Calculated properties

| compound | system | method | remark | result |
|---|---|---|---|---|
| a-SiCN:H with 39 at.% H (modeled as Si₃₆N₂₂C₂₈H₅₄) | reaction Si-CH3 + H2O → Si-OH + CH4 of one molecule with one Si-CH3 bond, at one 1.86 Å bond picked for a low transition state, with the attacked Si bonded to 3 N and 1 C, and the leaving C to 3 H and 1 Si at angles of 109°, 112° and 113° to the bond, with the molecule beside it, before it reacts | r2SCAN+rVV10 | the glass is a bond-switching model | net Bader charge of the silicon atom under attack 3.03 e; leaving C Bader charge -0.72 e; Bader charge on the O atom of the molecule -1.23 e; Bader charge of the transferred hydrogen 0.60 e |
| porous OSG (SiCOH) with CH3/Si = 2/3 (Si₂₇C₁₈O₄₅H₅₄ cell) | reaction Si-CH3 + H2O → Si-OH + CH4 of one molecule with one Si-CH3 bond, at one 1.84 Å bond picked for a low transition state, with the attacked Si bonded to 3 O and 1 C, and the leaving C to 3 H and 1 Si at angles of 110°, 111° and 111° to the bond, before the molecule comes | r2SCAN+rVV10 | the glass is a bond-switching model | net Bader charge of the silicon atom under attack 3.16 e; leaving C Bader charge -0.72 e |